Simulation summary

## Li2HPSe4 [#1]
evGW@r2SCAN results
calculated smallest direct gap: 3.838 eV